PET-MAD (on structures that it relaxed, not DFT) gives a (130) slab of V<sub>3</sub>GeN (Cmcm) a N<sub>2</sub> dissociation barrier starting from the gas-phase molecule, with energies and relaxed structures from a machine-learned interatomic potential of 0.08 eV and an activation energy for N<sub>2</sub>* dissociation (ML potential energies and geometries) of 0.82 eV.
PET-MAD, on structures that it relaxed and DFT didn't predicts that a (010) slab of molybdenum borocarbide (Cmcm) (remark: on (010), nearest to C) has a N<sub>2</sub> dissociation barrier starting from the gas-phase molecule, with energies and relaxed structures from a machine-learned interatomic potential of 2.19 eV and a co-adsorption energy of neighbouring N<sub>2</sub> fragments from a machine-learning interatomic potential at its own optimised geometries of 0.46 eV.
PET-MAD, on structures that it relaxed and DFT didn't predicts that a (110) slab of Mo<sub>2</sub>AlB<sub>2</sub> (P4/mbm) (remark: on the Mo side of (110), with the saddle 0.23 eV below the gas) has a N<sub>2</sub> dissociation barrier starting from the gas-phase molecule, with energies and relaxed structures from a machine-learned interatomic potential of 0.00 eV.
PET-MAD, on structures that it relaxed and DFT didn't predicts that a (001) slab of Th<sub>2</sub>RuPdSb<sub>4</sub> (P-4m2) (remark: on the Th side of (001), nearest to Th) has a N<sub>2</sub> dissociation barrier starting from the gas-phase molecule, with energies and relaxed structures from a machine-learned interatomic potential of 1.08 eV, an activation energy for N<sub>2</sub>* dissociation (ML potential energies and geometries) of 1.46 eV, a transition-state energy for N<sub>2</sub> dissociation (MLIP energies and geometries) of 1.08 eV and a co-adsorption energy of neighbouring N<sub>2</sub> fragments from a machine-learning interatomic potential at its own optimised geometries of -0.70 eV.
PET-MAD, on structures that it relaxed and DFT didn't gives a (112) slab of LaRu<sub>2</sub>SiN (Cmcm) (remark: on (112), nearest to Ru and Si) a N<sub>2</sub> dissociation barrier starting from the gas-phase molecule, with energies and relaxed structures from a machine-learned interatomic potential of 0.73 eV, an activation energy for N<sub>2</sub>* dissociation (ML potential energies and geometries) of 1.71 eV, a transition-state energy for N<sub>2</sub> dissociation (MLIP energies and geometries) of 0.73 eV and a co-adsorption energy of neighbouring N<sub>2</sub> fragments from a machine-learning interatomic potential at its own optimised geometries of -1.07 eV.